Computed values

| Formula | Symmetry | Case | Method | Result |
|---|---|---|---|---|
| C12H16CdN2S8 | C2/m | +0.8% biaxial strain in the (010) plane | r²SCAN+rVV10 | average volume per atom 13.6 Å³ per atom |
| Cu2HfP2 | P-3m1 | -1.5% biaxial strain in the (0001) plane | DFT-PBEsol | average volume per atom 14.6 Å³ per atom |
| cubic WZn6 | Fm-3m | - | HSEsol | DOS within ~0.2 eV of E_F 0.301 states/eV per atom |
| trigonal C6H10O3 | P32 | under an applied pressure of 6 GPa | r²SCAN+D3(BJ) | theoretical band-gap energy 4.83 eV |
| Au3PSe4 | Pmn21 | - | DFT-PBEsol | Voigt–Reuss–Hill shear modulus 10.44 GPa; Hill-averaged Young's modulus 29.25 GPa; Hill-averaged Poisson ratio 0.401 |
| tetragonal CaLaFe4Si4 | P4/mmm | - | hybrid DFT (HSE06) | lowest ω_opt(Γ) (< 0 if imaginary) 105.3 cm-1 |
| IrCo6 | R-3m | - | GAM | DOS within ~0.2 eV of E_F 1.171 states/eV per atom; spin polarisation of the electronic states near the Fermi level -69.38 %; highest spin magnetic moment among all atomic sites 1.919 Bohr magnetons |
| hexagonal GdTiO3 | P63/mmc | - | DFT-PBEsol | DOS within ~0.2 eV of E_F 0.747 states/eV per atom; spin polarisation of the electronic states near the Fermi level -60.36 %; highest spin magnetic moment among all atomic sites 6.714 Bohr magnetons |
| double perovskite Ba2CdWO6 | - | under an applied pressure of 12 GPa | SevenNet-l3i5 (machine-learned potential) | average volume per atom 14.1 Å³ per atom |
| tetragonal Ru3CoAl4 | I4/mmm | under biaxial strain of +0.5% in the (110) plane | vdW-DF3-opt1 | DOS within ~0.2 eV of E_F 0.667 states/eV per atom |
| tetragonal In3Sb2As | I4/mmm | - | DFT-PBEsol | average volume per atom 25.7 Å³ per atom |
| COS | R3m | - | rVV10 | harmonic mean of the directional hole effective masses 3.418 m_e; Voigt–Reuss–Hill shear modulus 4.39 GPa; Hill-averaged Young's modulus 11.29 GPa; elastic stiffness constant C11 12.96 GPa; elastic stiffness constant C12 6.34 GPa |
| Ba2Cu4Sn3Bi | P-4m2 | on the lattice of Ba2Pd4Sn3Bi | hybrid DFT (HSE06) | theoretical band-gap energy 0.00 eV |
| cubic Ag3PSe4 | P-43m | - | DFT-PBEsol | Hill-averaged Poisson ratio 0.408; polycrystalline longitudinal sound velocity 3.562 km/s; v_t (polycrystal) 1.401 km/s; θ_D from elastic constants 163.1 K |
| rhombohedral SrCa2In4O9 | R32 | - | DFT-PBEsol | enthalpy of formation -2.11 eV/atom |
| rhombohedral RbLaSe2 | R-3m | - | SCAN | conduction-band effective mass 0.62 m_e |
| MgZn3S2Se2 | Cmm2 | - | MACE-MPA-0 (machine-learned potential) | enthalpy of formation -0.89 eV/atom |
| Mn4AgC2As | P-6m2 | - | PET-OMat-S (machine-learned potential) | elastic stiffness constant C44 48.52 GPa; Hill-averaged Poisson ratio 0.348; polycrystalline longitudinal sound velocity 5.557 km/s; v_t (polycrystal) 2.685 km/s; θ_D from elastic constants 394.7 K |
| monoclinic Ga4AlBN4Sb2 | Cm | - | r²SCAN+SOC | DOS within ~0.4 eV of E_F 0.141 states/eV per atom |
| triclinic CaBeP2Te3Se3 | P1 | - | r²SCAN+D3(BJ) | conduction-band effective mass 0.74 m_e |
| ScNiC2 | P4/nmm | - | WC | DOS within ~0.2 eV of E_F 0.426 states/eV per atom |
| FePt2Ag | P4/mmm | - | DFT (LDA) | magnetic moment per atom 0.81 μB per atom |
| Zr4Co4AlGa | C2/m | - | DFT-PBEsol | DOS within ~0.2 eV of E_F 0.990 states/eV per atom |
| trigonal InScPt2Ga2 | P-3m1 | under an applied pressure of 7.5 GPa | hybrid DFT (HSE06) | theoretical band-gap energy 0.00 eV |